non-crystalline Ga-Zn oxide of metal composition Ga:Zn = 1:1, Ga atom (bonded to 4 O at 1.80 to 1.90 Å), quenched sample no. 2, free of defects
functional: LAK on r2SCAN geometries
remark: such values missed their lab check; a learned potential made the glass
quadrupole coupling C_Q of ⁷¹Ga: 14.6 MHz

strontium-doped ZrO2 in the polar Pca2_1 phase, Sr on 3.12% of cation sites with compensating V_O on 1.56% of O sites, 0 GPa, Zr31SrO63 quasirandom supercell, single configuration, single domain, 1-axis on the long axis, 3-axis on the polarization vector as defined from cubic fluorite
functional: r²SCAN
remark: not checked against measurements
elastic constant C11: 338 GPa
elastic constant C22: 363 GPa
elastic constant C33: 363 GPa
elastic constant C23: 120 GPa
elastic constant C13: 102 GPa
elastic constant C12: 130 GPa

surface reaction BH2N(CH3)2_ads → N(CH3)2_ads + BH2_ads over W(110)
functional: rev-vdW-DF2
remark: not checked against measurements
reaction energy (each species adsorbed separately): 0.36 eV

La7Ni3 in P6_3mc, r2SCAN-optimized geometry
functional: LAK
product ρλ of resistivity and mean free path (constant mean free path, along a): 37.6 ×10⁻¹⁶ Ω m²
product ρλ of resistivity and mean free path (constant mean free path, along c): 24.9 ×10⁻¹⁶ Ω m²
product ρλ of resistivity and mean free path (constant mean free path, from the conductivity's mean over directions): 32.1 ×10⁻¹⁶ Ω m²

a-InGaZnO (In:Ga:Zn = 5:1:3), O atom (neighbours In at 1.99 Å (which has 5 O), In at 2.04 Å (6 O), In at 2.11 Å (6 O)), defect-free, melt-quenched sample 4, broadened by 1 eV, energy scale aligned to the experimental peak of ZnO
functional: r2SCAN with a full core hole
remark: not checked against measurements; a learned potential made the glass
peak cross-section of the O K-edge absorption (1st of 4 peaks): 0.76 Mb
peak cross-section of the O K-edge absorption (2nd of 4 peaks): 0.89 Mb
peak cross-section of the O K-edge absorption (3rd of 4 peaks): 0.38 Mb
peak cross-section of the O K-edge absorption (4th of 4 peaks): 0.40 Mb

amorphous HfO2 with 6.7 OH per nm², Zr atom (bonded to 4 N, and to O of the surface) of intact adsorbed Zr(NMe2)4, coverage 0.84 per nm²
functional: HSE06 ΔSCF on r2SCAN+rVV10 geometries
remark: not checked against measurements; one small patch, and a learned potential made the glass; at best metastable, as a reacted form is lower; a bond of the surface opens; less sure for a transition metal in a compound
core-level Zr 3d5/2 binding-energy shift (relative to Zr bonded to 4 N in gaseous Zr(NMe2)4): 0.01 eV

bare α-Al2O3(0001), C atom (in C3H9OSi; bonded to 3 H and O) of reacted SiMe3(OMe) (split into C3H9OSi (on Al and O) and CH3 (on Al)), coverage 0.73 per nm²
functional: r2SCAN+rVV10
remark: other products may be lower
bond length C-H: 1.09 Å
bond length C-O: 1.45 Å
height above the adsorbate-free surface's top heavy atom: 2.8 Å

Pnma Rh2Si(010) with 12.4 O atoms per nm², deposited at random and annealed, mean of 2 samples, 80 Å² surface cell
functional: r²SCAN
remark: not checked against measurements; a wider cell would probably scatter more; some of the deposited atoms didn't stay
fraction of reflected electrons that keep their in-plane wavevector: 0.61
fraction of electrons reflected into another band: 0.58

O interstitial in a stack of monoclinic ZrO2(010) between two TiN(001) electrodes with 5.5 more O per nm², host: monoclinic ZrO2, distance from electrode surface plane: 4.3 Å at interface 1, defects per unit area: 9.2×10¹³ cm⁻²
functional: HSE
remark: one site in one model; the defect moves or rebonds away from this site; includes a wider rearrangement of the stack; only its sign was checked against measurements
shift of the electron barrier (positive if the effective work function rises): 0.11 eV

HgI2-type ZnCl2
functional: rev-vdW-DF2
remark: has imaginary modes
energy of a Pna21 structure above this one: 0.005 eV/atom
energy of a I-42d structure above this one: 0.002 eV/atom

non-crystalline Ga-Zn oxide of metal composition Ga:Zn = 5:1, Ga atom (bonded to 5 O; 2.40 Å from the defect) at interstitial H (charge -1; as a hydroxyl; nearest metals Zn at 2.4 Å, Ga at 2.4 Å, Ga at 2.9 Å, Ga at 3.1 Å and Ga at 3.6 Å)
functional: r²SCAN
remark: such values missed their lab check; a learned potential made the glass; metals trap two of the electrons, and in HSE06 such forms are almost never as stable as charge +1; includes a lasting rearrangement of the glass
quadrupole coupling C_Q of ⁷¹Ga: -10.1 MHz
field-gradient asymmetry η: 0.57

isolated neutral Be–Mg atom pair, lowest electronic state identified
functional: scalar-relativistic r2SCAN
highest occupied orbital energy (0.05 Å apart): -8.15 eV
highest occupied orbital energy (0.07 Å apart): -8.00 eV
highest occupied orbital energy (0.1 Å apart): -7.61 eV
highest occupied orbital energy (0.125 Å apart): -7.44 eV
highest occupied orbital energy (0.15 Å apart): -7.02 eV
highest occupied orbital energy (0.2 Å apart): -6.50 eV